1. Cd2Zn4SeS5 [P1], +1% uniaxial strain along [001]: r²SCAN calculated band gap 1.99 eV
2. gallium(III) hydride [Immm], at the lattice parameters of AlH3: N12 calculated band gap 0.00 eV
3. In2AlAs3 [C222_1], at the lattice parameters of In2AlP3: optB86b-vdW calculated band gap 0.94 eV
4. Ag3SO4F [P-43m], ε = -3% along [110], all other strain components zero: DD-RSH-CAM calculated band gap 4.73 eV